Within PET-OMat-S (machine-learned potential), orthorhombic Pd<sub>3</sub>PtSi<sub>2</sub>Ge<sub>2</sub> (Cmc2<sub>1</sub>, no. 36) is found to have a bulk modulus of 138 GPa.
A (11-20)-oriented surface of CuPt-ordered GaP<sub>0.5</sub>As<sub>0.5</sub> (7.8 Å slab) was studied in PBEsol, where its ionization potential equals 5.16 eV.
Within MACE-MPA-0 (machine-learned potential), the (010) surface of CuAuTe (Cmcm) (13.3 Å film) is found to have a surface energy of 0.19 J/m².
Magnesium at the indium position (Mg<sub>In</sub>) in triclinic ordered In<sub>0.25</sub>Ga<sub>0.25</sub>Al<sub>0.5</sub>Sb (P1, no. 1) (1 in every 4 substituted) was studied in LDA (remark: doubtful: it includes the strain energy of another functional's geometry), where its substitution energy equals 0.10 eV.
W3MoSe4Te4 (Pm) was studied in LDA+SOC (remark: doubtful: it includes the strain energy of another functional's geometry), where its formation energy equals -0.35 eV per atom.
The (001) surface of HfNbO4 (I41/a) (7.8 Å film) was studied in r2SCAN, where its density of states within about 0.2 eV of the Fermi level equals 0.809 states/eV per atom.
Within LDA, niobium at the hafnium position (Nb<sub>Hf</sub>) in rock-salt HfC (Fm-3m, no. 225) (doped with 6.25% niobium) is found to have a density of states within about 0.4 eV of the Fermi level of 0.158 states/eV per atom.
A (010)-oriented surface of orthorhombic MgGeP<sub>2</sub> (Pna2<sub>1</sub>, no. 33) (12.2 Å slab) was studied in PBE+D3(BJ), where its electron affinity equals 3.84 eV.